Computed values

crystal  system  method  minimum F-Ru distance between adsorbate F and surface Ru [angstrom]  maximum adsorption-induced Si–F bond length change [angstrom]
SiF4 adsorbed on Ru(0001), with a quarter layer of O in hcp hollows (2×2)  coverage 0.99 per nm², intact  r2SCAN+rVV10  2.52  0.021